HfPd5 in Cmmm, lattice fixed to that of TiPd5 by DFT (PBEsol) => lowest optical phonon at the zone centre (negative if imaginary) 126.8 cm⁻¹
bismuth niobate in Cmc21, (001) plane strained biaxially by +2%, remaining dimensions unchanged by r2SCAN meta-GGA => lowest optical phonon at the zone centre (negative if imaginary) -224.7 cm⁻¹, mean electronic relative permittivity 5.872, long-wavelength refractive index (mean over directions) 2.423
LuScIn4S8 in C2/m, -2% biaxial strain in the (010) plane by PET-OMAD-S (machine-learned potential) => lowest optical phonon at the zone centre (negative if imaginary) 38.80 cm⁻¹
F6GeInNa in P312 by DFT (PBEsol) => lowest optical phonon at the zone centre (negative if imaginary) 42.66 cm⁻¹, mean electronic relative permittivity 2.418, long-wavelength refractive index (mean over directions) 1.555, birefringence (extraordinary less ordinary index) 0.026
Ge9Si in I-4m2, ε_[110] = -0.8%, uniaxial by r2SCAN meta-GGA => lowest optical phonon at the zone centre (negative if imaginary) 66.42 cm⁻¹
AuCuGe2Sr in I-4m2 by HSE06 hybrid DFT => lowest optical phonon at the zone centre (negative if imaginary) 40.47 cm⁻¹
IrNaS2 in P3m1 by PET-OMat-S (machine-learned potential) => lowest optical phonon at the zone centre (negative if imaginary) 102.0 cm⁻¹
Sc3As2 in R-3m by PET-OMat-S (machine-learned potential) => lowest optical phonon at the zone centre (negative if imaginary) 95.78 cm⁻¹
ScHfMo4 in F-43m, at 5 GPa by HSE06 hybrid DFT => lowest optical phonon at the zone centre (negative if imaginary) 148.8 cm⁻¹
rocksalt indium monotelluride, uniaxial [111] strain of -3%, laterally clamped by N12 => lowest optical phonon at the zone centre (negative if imaginary) 81.18 cm⁻¹
S4Te2Zr3 in P3m1, (0001) biaxial strain, ε = -2% by r²SCAN+D3(BJ) => lowest optical phonon at the zone centre (negative if imaginary) 21.07 cm⁻¹
PbSe2 in I4/mcm, +1.5% uniaxial strain along [100], other dimensions held by GFN1-xTB (tight binding) => lowest optical phonon at the zone centre (negative if imaginary) 40.77 cm⁻¹
HfSiO4 in I41/amd, +1.5% uniaxial strain along [001] by HSE06 hybrid DFT => lowest optical phonon at the zone centre (negative if imaginary) 145.8 cm⁻¹
magnesium oxide in P42/mnm by BEEF-vdW => lowest optical phonon at the zone centre (negative if imaginary) 123.0 cm⁻¹
diniobium carbide in P-3m1, (10-10) plane strained biaxially by +2.4%, remaining dimensions unchanged by DFT (PBEsol) => lowest optical phonon at the zone centre (negative if imaginary) 145.0 cm⁻¹
AgBiBr6Li2 in R3 by r²SCAN+D3(BJ) => lowest optical phonon at the zone centre (negative if imaginary) 40.11 cm⁻¹, mean electronic relative permittivity 4.486, long-wavelength refractive index (mean over directions) 2.118, birefringence (extraordinary less ordinary index) -0.010
BCLa4Pd2Zn2 in I4/mmm by DFT (PBEsol) => lowest optical phonon at the zone centre (negative if imaginary) -26.81 cm⁻¹
NiAs-type ScTe in P63/mmc, -1% biaxial strain in the (11-20) plane by DFT (PBEsol) => lowest optical phonon at the zone centre (negative if imaginary) 122.4 cm⁻¹
open-framework silicon (Si24), ε_[010] = +1.6%, uniaxial by GFN1-xTB (tight binding) => lowest optical phonon at the zone centre (negative if imaginary) 47.43 cm⁻¹
SrBaAl2 in Amm2 by DFT (PBEsol) => lowest optical phonon at the zone centre (negative if imaginary) 76.63 cm⁻¹, electron-phonon coupling constant λ 0.628, electrons' mean free path at 300 K 2.209 nm
Ca2MgO3 in Immm, 4.5 GPa by r2SCAN meta-GGA => lowest optical phonon at the zone centre (negative if imaginary) 92.42 cm⁻¹, mean electronic relative permittivity 3.443, long-wavelength refractive index (mean over directions) 1.855
Pt3Ru2 in R-3m, (0001) biaxial strain, ε = +2.4% by PET-OMat-S (machine-learned potential) => lowest optical phonon at the zone centre (negative if imaginary) 55.38 cm⁻¹
Bi2CaOS3 in Cm by r2SCAN meta-GGA => lowest optical phonon at the zone centre (negative if imaginary) -51.41 cm⁻¹
Pt3HgO6 in Cmmm by DFT (PBEsol) => lowest optical phonon at the zone centre (negative if imaginary) 71.00 cm⁻¹, mean lattice thermal conductivity at 300 K 31.25 W/(m K), mean lattice thermal conductivity at 300 K with a single isotope of each element 31.71 W/(m K)